First-principles data

Compound; Space group; Case; Method; Remark; Highest optical phonon frequency at Γ [cm^-1]
ordered GaTe₀.₅Se₀.₅; #160; -; DFT (LDA); without LO-TO splitting; 295
Al₃Sc₃In₂N₈; #8; -; SevenNet-0 (machine-learned potential); without LO-TO splitting; 714
rock-salt KH; -; -; DFT-PBE; without LO-TO splitting; 436
Ga₂InSb₃; #119; ε_biax = -1.2% in the (100) plane; DFT-PBEsol; without LO-TO splitting; 214
TiAl₂SrO₆; #121; -; SevenNet-l3i5 (machine-learned potential); without LO-TO splitting; 801
Ba₂OS; #166; ε_biax = +1% in the (0001) plane; DFT-PBEsol; without LO-TO splitting; 285
Mg₂Pb₂Li₂O₅; #164; -; DFT-PBE; without LO-TO splitting; 584
RbGeBrI₂; #8; -; DFT-PBE; without LO-TO splitting; 187
LiBeP; P4/nmm; -; DFT-PBE; without LO-TO splitting; 619
PbCdSeTe; #156; keeping the CdHgSeTe lattice; DFT-PBE; without LO-TO splitting; 183
TiHfPb₂O₆; #123; -; SevenNet-0 (machine-learned potential); without LO-TO splitting; 715
SnLi₂Pb; #225; +4.5% [110]/[001] shear strain; DFT-PBE; without LO-TO splitting; 283